Calculated properties

crystal & symmetry & case & functional & remark & result \\
\hline
diamond cubic Si & #227 & Cl on a lattice site (ClSi), charge +2, spin 1/2, about C2v symmetry, nucleus: Si with 3 Si at 2.31 to 2.32 Å, with the most spin, mean of 2 alike & HSE & the isotropic part lacks core polarization & principal ²⁹Si hyperfine value (smallest in size) -17.7 MHz; principal ²⁹Si hyperfine value (middle in size) -17.8 MHz; principal ²⁹Si hyperfine value (largest in size) -98.9 MHz \\
Si2ON2 & Cmc21 & As on O's site & HSE & - & distance from the As atom to its nearest neighbour, Si (charge 0) 2.23 Å; displacement of the As atom from the lattice site (charge 0) 1.02 Å; distance from the As atom to its nearest neighbour, Si (charge -1) 2.19 Å; displacement of the As atom from the lattice site (charge -1) 1.03 Å \\
HNEtMe adsorbed on bare Ir(111) & - & coverage 0.98 per nm², intact & r²SCAN+rVV10 & - & deformation energy of the surface 0.11 eV; deformation energy of the adsorbate 0.14 eV; interaction energy of the deformed adsorbate and surface -2.00 eV; nonlocal dispersion term of the adsorption energy -0.52 eV \\
one Li atom on free-standing monolayer 1T-ZrS2 with one S vacancy in the upper face & - & where it lands from below & r²SCAN+rVV10 & the spin state depends on the k-mesh & Hirshfeld moment of Li 0.00 μB; net spin moment 1 μB \\
bare Cu(111) & - & reaction Hf(NMe2)4 → C8H23HfN4* + H* (by C-H scission; Hf(NMe2)4 = tetrakis(dimethylamido)hafnium) at a full inhibitor layer of butanethiol (bound by BuSH → C4H9S* + ½ H2; 6.1 per nm²), less one molecule per cell,, 1.48 nm² cell & r²SCAN+rVV10 & not checked against measurements; a product has no bond to the surface, and might desorb & reaction energy (from the separated reactants to the adsorbed products) 0.57 eV \\
gaseous RhMe3 & - & name: trimethylrhodium & ωB97M-V without VV10//ωB97X-D3(BJ) & not checked against measurements & mean static electronic polarizability 12.3 Å³ \\
the reaction CH3C* → CH2C* + H* on Co(0001) & - & - & rev-vdW-DF2 & not checked against measurements & reaction energy (each species adsorbed separately) 0.16 eV \\
bixbyite In$_{2}$O$_{3}$ & - & substitutional Sc on the In site (ScIn), charge 0, on the In site with 6 O at 2.13 to 2.23 Å, atom: In with 6 O at 2.13 to 2.24 Å, 3.4 Å from the defect & PBEsol ΔSCF on r²SCAN geometries & such values missed their lab check, which had only other elements & core-level In 3d binding-energy shift (relative to the same site in the perfect crystal) -0.02 eV; core-level In 3d binding-energy shift (relative to the mean over In's sites in the perfect crystal) -0.01 eV \\
beta-Ga2O3 & C2/m & Cr on Ga's site, charge +1, spin 1, on the Ga site with 6 O at a mean 2.00 Å, about Cs symmetry, nucleus: O with 2 Ga at 1.86 to 2.01 Å and 1 Cr at 1.88 Å, 1.88 Å from the atom with the most spin, mean of 2 alike & HSE & - & isotropic ¹⁷O hyperfine coupling a 2.17 MHz; axial ¹⁷O hyperfine coupling b (A∥ = a + 2b) 2.33 MHz; quadrupole coupling eQVzz/h of ¹⁷O 4.14 MHz; field-gradient asymmetry η 0.61; net spin on the atom (in its Voronoi cell) 0.006 electrons; net s spin on the atom (in its PAW sphere) -0.001 electrons \\
B diffusion into the Ta(110) surface & - & B coverage 1.6 atoms/nm², from the most stable surface site to the most stable subsurface site up to 2.15 Å deep & BEEF-vdW on rescaled rev-vdW-DF2 geometries & not checked against measurements & overall barrier (without zero-point energy) 1.01 eV \\
amorphous SiO$_{2}$ with a surface Si-CH$_{3}$ density of 4.1 nm⁻² & - & C atom (in a molecule with no bond to the surface; bonded to H, C and N; 0.6 Å below the adsorbate-free surface's top heavy atom) of intact adsorbed imidazole, at a coverage of 0.69/nm² & r²SCAN on r²SCAN+rVV10 geometries & one small patch, and a learned potential made the glass & Bader charge of C (ground state) 0.43 e; Bader charge of C (with the core hole, counting its charge) -0.77 e; adsorbate's gain of Bader electrons with the core hole (which overstates the charge transfer) 0.08 \\
bulk Si (Fd-3m) containing Sb_Si defects at a site fraction of 1.56% (7.7×10²⁰ cm⁻³) & - & periodically doped with neutral impurities, r2SCAN cell parameters from before doping, excluding SOC & TASK on r²SCAN geometries & the same calculation in HSE06 missed its lab check & calculated change in the band gap (undoped host with as many electrons in jellium) -0.018 eV; optical effective mass (undoped host with as many electrons in jellium) 0.348 m_e; unscreened plasma energy (undoped host with as many electrons in jellium) 1.75 eV \\
Σ3 (111)[1-10] symmetric tilt grain boundary in rock-salt MgO & - & - & HSE & not checked against measurements & grain boundary energy 0.685 J/m² \\
NH$_{2}$ substituting for Se in freestanding monolayer 2H-WSe$_{2}$ & - & - & HSE & a charge is only barely stable; such values missed their lab check & transition level above valence band (0/-1) 2.05 eV; transition level below conduction band (0/-1) 0.02 eV; transition level relative to the vacuum level (0/-1) -3.42 eV \\
Cd-doped monoclinic Hf$_{0.5}$Zr$_{0.5}$O$_{2}$ (P21/c) with Cd on 9.38% of cation sites and charge-compensating vacancies on 4.69% of O sites & - & fully relaxed, single Zr$_{15}$Hf$_{14}$Cd$_{3}$O$_{61}$ SQS & LDA & - & mean static permittivity (at fixed strain) 18.6; lowest principal static permittivity (at fixed strain) 16.3; middle principal static permittivity (at fixed strain) 19.1; highest principal static permittivity (at fixed strain) 20.4 \\
MgCl$_{2}$ (10-14) surface & - & reaction Mg* + 2 Cl* + DME(g) → Mg vacancy + MgCl2(DME)(g) (DME = 1,2-dimethoxyethane) at a top Mg atom (originally bonded to 5 Cl), periodic surface cell, 1.56 nm² in area & rev-vdW-DF2//r²SCAN+rVV10 & not checked against measurements & overall reaction energy per atom removed 1.38 eV \\